## In₆Se₅S (Cm), free-standing 2D crystal, number of layers: 2
DFT-r2SCAN results
remark: doubtful
ionization potential: 6.00 eV

## In5Ga3Al2Sb10 (Pm)
DFT-r2SCAN results
formation energy: -0.22 eV per atom

## SnGeSe2 (Pmc21), sheet, 2 layers
rev-vdW-DF2 results
cleavage energy: 0.54 J/m²

## Pb₅Se₄Te (C2/m)
PET-OMat-S (machine-learned potential) results
shear modulus (Hill average): 21.63 GPa
Young's modulus (Hill average): 55.42 GPa

## ZrTi₄N₅ (I4/m), neutral Oᵢ, 30-site supercell
DFT-PBEsol results
density of states within about 0.4 eV of the Fermi level: 0.375 states/eV per atom

## Si₂GeC (P4̄m2), neutral Si_Ge, 32-site supercell
DFT-PBEsol results
mean outward shift of the defect site's first shell of neighbours: -0.039 Å
largest shift of a host atom: 0.039 Å

## Y2ScAlO6 (P-6m2)
HSE03 results
computed band gap: 4.60 eV

## HfTiN2 (P-3m1)
DFT-PBE results
lattice constant a: 3.077 Å
lattice constant c: 5.414 Å
density: 9.517 g/cm³
mean distance to the nearest neighbour: 2.216 Å
shortest distance between two atoms: 2.199 Å

## FeCoNi(010) (Imm2), 8.8 Å thick film
DFT-PBEsol results
mean distance to the nearest neighbour: 2.434 Å
distance between the film's outermost nuclei: 6.989 Å
shortest distance between two atoms: 2.416 Å

## CaMnFeAs₂(100) (I4̄m2), 3.8 Å thick film
DFT (LDA) results
net magnetic moment: 0.96 μB per atom

## Zr2SiGeO8 (I-4), neutral Zr vacancy (site 2 of 2), 24-atom cell
DFT-PBEsol results
net spin moment of the cell: 4 μB
largest spin moment on one atom: 0.595 μB

## Ru₃IrO₈ (P2/m)
DFT (LDA) results
bulk modulus: 311 GPa